hexafluoroacetylacetone (enol) adsorbed on amorphous SiO2 with 4.1 Si-CH3 per nm², coverage 0.69 per nm², intact; rev-vdW-DF2//r2SCAN+rVV10 (remark: not checked against measurements; one small patch, and a learned potential made the glass; at best metastable, as a reacted form is lower in r2SCAN+rVV10); binding energy to the surface (negative if bound) -0.50 eV
atomic H adsorbed on Si(111), with one OH on each top Si atom, coverage of 0.87 nm⁻²; ωB97M-V//r2SCAN+rVV10 (remark: not checked against measurements; an idealized termination; a bond of the surface opens); binding energy to the surface (negative if bound) -1.05 eV; energy of adsorption from half an isolated H2 molecule 1.30 eV
Si2H6 on bare alpha-Al2O3(0001), 0.73 intact molecules per nm²; r2SCAN+rVV10 (remark: not checked against measurements; at best metastable, as a reacted form is lower in r2SCAN+rVV10); binding energy to the surface (negative if bound) -0.81 eV